Computed values

Within r2SCAN, Ba5Sb2O10 (Cmc21, orthorhombic) is found to have a r2SCAN gap without SOC of 3.45 eV.

Within r2SCAN, Y6ZnS5 (C2/m) is found to have a G of 53.8 GPa, a tensile modulus of 133 GPa, a lateral contraction ratio ν of 0.24, a crystallographic density Dx of 4.81 g/cm³, a bulk modulus of elasticity of 85.4 GPa and a universal anisotropy index A^U of 0.86.

Within r2SCAN+U, the silver nickel palladium oxide Ag3NiPd3O8 (C2/m, monoclinic) is found to have an average Bader volume of Ag of 17.6 Å³, an average Bader volume of Ni of 8.5 Å³, an average Bader volume of Pd of 11.3 Å³ and an average Bader volume of O of 11.1 Å³.

Within r2SCAN+rVV10 shifted to the HSE06 gap, C15H13NO5 (P1, triclinic) is found to have a long-wavelength index of refraction of 1.79, an electronic contribution to the dielectric constant of 3.20, a n at 589 nm of 1.84, a long-wavelength refractive-index anisotropy of 0.280, a double refraction for 589 nm light of 0.332 and an Abbe number of 18.

Within r2SCAN+rVV10, Ba8As5Se (I-4, tetragonal) is found to have a G of 18.6 GPa, a tensile modulus of 47.4 GPa, a lateral contraction ratio ν of 0.27, a crystallographic density Dx of 5.30 g/cm³, a bulk modulus of elasticity of 34.8 GPa and a universal anisotropy index A^U of 0.36.

Within r2SCAN, the radium copper sulfide RaCu2S2 (I4/mmm, tetragonal) is found to have a shortest Cu–S distance of 2.40 Å and a shortest Ra–S distance of 3.35 Å.

Within r2SCAN+rVV10, the europium cadmium iodide EuCd2I6 (R-3m, rhombohedral) is found to have a computed bandgap of 0.36 eV.

the barium silicide Ba2Si (P-62m, hexagonal) was studied in r2SCAN, where its volume equals 38.2 Å³/atom.

Within r2SCAN, the palladium telluride PdTe (Fm-3m, cubic) is found to have a reflectivity at 450 nm of 39 %, a reflectivity at 550 nm of 87 %, a reflectivity at 633 nm of 91 % and a reflectivity at 650 nm of 92 %.

Bi2CuAlS5 (Cmc21) was studied in r2SCAN, where its electric field gradient (EFG) Vzz at copper nuclei equals 8.93 ×10²¹ V/m², its Cu quadrupolar asymmetry parameter ηQ equals 0.15, its Cu quadrupolar coupling constant CQ (absolute value) equals 47.5 MHz, its maximum copper nuclear quadrupole resonance (NQR) frequency equals 23.8 MHz, its electric field gradient (EFG) Vzz at aluminum nuclei equals -1.05 ×10²¹ V/m² and its Al quadrupolar asymmetry parameter ηQ equals 0.90.

Within r2SCAN, the Th-Au compound ThAu2 (P6/mmm, hexagonal) is found to have an absorptive part of the interband relative permittivity at 0.5 eV of 71, an absorptive part of the interband relative permittivity at 0.75 eV of 49, an absorptive part of the interband relative permittivity at 1 eV of 36, an absorptive part of the interband relative permittivity at 1.25 eV of 26, an absorptive part of the interband relative permittivity at 1.5 eV of 23 and an absorptive part of the interband relative permittivity at 2 eV of 17.

Within HSE06, the cerium indium sulfide Ce2InS5 (Pbam, orthorhombic) is found to have a computed lowest direct bandgap of 0.63 eV.

Within r2SCAN, the Ag-In-Sn compound AgInSn (Cm, monoclinic) is found to have a distance between nearest silver atoms of 2.81 Å, a shortest Ag–In distance of 2.82 Å and a shortest Ag–Sn distance of 2.85 Å.

Within r2SCAN, the W-Mo-Ni compound WMoNi14 (P4/mmm, tetragonal) is found to have a formation energy per atom of 0.01 eV/atom.

Within r2SCAN, the Sr-Mg-In compound Sr5MgIn4 (P4/mmm, tetragonal) is found to have an electric field gradient (EFG) Vzz at magnesium nuclei of 0.33 ×10²¹ V/m², a Mg quadrupolar asymmetry parameter ηQ of 0.00, a Mg quadrupolar coupling constant CQ (absolute value) of 1.57 MHz and a maximum magnesium nuclear quadrupole resonance (NQR) frequency of 0.471 MHz.

Within r2SCAN, Y3Co2Pd (P4/mmm) is found to have a net magnetization of 0.19 μB per atom.

Within r2SCAN+rVV10, C10H14CrN2NaO8 (C2/c, monoclinic) is found to have an electron effective mass m* of 27.00 mₑ.

the Y-Ni-Rh compound YNi2Rh3 (P6/mmm, hexagonal) was studied in r2SCAN, where its average Bader volume of Y equals 14.7 Å³, its average Bader volume of Ni equals 12.3 Å³ and its average Bader volume of Rh equals 17.5 Å³.

KTl2RhBr6 (P21/c) was studied in r2SCAN+rVV10, where its mean atoms-in-molecules (AIM) charge on K equals 0.84 e, its mean atoms-in-molecules (AIM) charge on Tl equals 0.69 e, its mean atoms-in-molecules (AIM) charge on Rh equals 0.76 e and its mean atoms-in-molecules (AIM) charge on Br equals -0.49 e.

Within r2SCAN, Nb2Rh2InBi (I-42d) is found to have a Bi quadrupolar coupling constant CQ (absolute value) of 45.1 MHz and a maximum bismuth nuclear quadrupole resonance (NQR) frequency of 7.52 MHz.

Within r2SCAN, the Mg-Pt-Zn compound MgPtZn (Amm2, orthorhombic) is found to have a worst-axis ρ0λ of 17.5 ×10⁻¹⁶ Ω m².

Sr2Pd6As (C2/m) was studied in r2SCAN, where its C44 equals 21.5 GPa, its C55 equals 37.4 GPa, its C66 equals 33.4 GPa, its C15 equals 4.1 GPa, its C25 equals -2.8 GPa and its C35 equals 6.1 GPa.

Within r2SCAN, the Ba-Pt-Ga-Sn compound Ba2Pt2Ga3Sn (Cm, monoclinic) is found to have a C44 of 44.9 GPa, a C55 of 21.7 GPa, a C66 of 13.3 GPa, a C15 of 2.7 GPa, a C25 of 0.5 GPa and a C35 of 0.8 GPa.

Within r2SCAN+rVV10, C7H4BrNO3 (P21/c, monoclinic) is found to have a carbon 2p occupation number per atom of 2.6, a centre of gravity of the occupied C 2p states with respect to the top of the valence band of -4.67 eV, a hydrogen 1s occupation number per atom of 0.7, a centre of gravity of the occupied H 1s states with respect to the top of the valence band of -5.53 eV, an oxygen 2p occupation number per atom of 4.4 and a centre of gravity of the occupied O 2p states with respect to the top of the valence band of -3.40 eV.